Task: estimate the r2SCAN+rVV10 result for Cu2Te (C2/m) (temperature: 40).
Answer: proportion of heat-carrying phonon scattering due to four-phonon interactions in an r2SCAN BTE calculation at 40 K 0.5 % and phonon mean-free-path at a normalised accumulated thermal conductivity of 0.5 at 40 K (Peierls–Boltzmann equation, r²SCAN) 397.0 nm